DFT results

(110) K2NiF6 surface (space group Fm-3m), 11.4 Å thick film / DFT (LDA) (remark: doubtful: it includes the strain energy of another functional's geometry) / surface energy γ: 0.23 J m-2